Calculations on MgCd3Zn2Te5S (Cm) with HSE yield a calculated bandgap of 1.41 eV.

Calculations on CuSn4 (P4/nbm) with HSEsol+SOC yield a calculated bandgap of 0.00 eV.

With GGA-PBEsol, we obtain for the NpAsS (100) surface (P4/nmm) (slab thickness = 9.5 Å) a calculated bandgap of 0.00 eV.

With HSE, we obtain for Ni2Cu3In5 (Cm) a calculated bandgap of 0.00 eV.

Calculations on the TiCoSn (010) surface (Pnma) (slab thickness = 8.1 Å) with HISS yield a calculated bandgap of 0.00 eV.

With HSE03, we obtain for the Mo3N2 (10-11) surface (R-3c) (slab thickness = 6.2 Å) a calculated bandgap of 0.00 eV.

With HSE, we obtain for RhNi3 (Pmmn) a calculated bandgap of 0.00 eV.

With HISS, we obtain for a nanosheet of SnPtS2Se2 (Cm) (number of layers: 1) a calculated bandgap of 2.02 eV.